Simulation summary

According to r2SCAN meta-GGA, Hf3ZrNi2Ge2Si2 (space group Cm) has a mean interatomic distance between hafnium and its 8 nearest neighbouring atoms of 2.829 Å and a mean interatomic distance between zirconium and its 8 nearest neighbouring atoms of 2.803 Å.